Calculated properties

Formula & Symmetry & System & Method & E$_{surf}$ [J m⁻²] \\
\hline
triclinic CdSn$_3$O$_7$ & P-1, triclinic & (010) facet & r²SCAN & 1.09 \\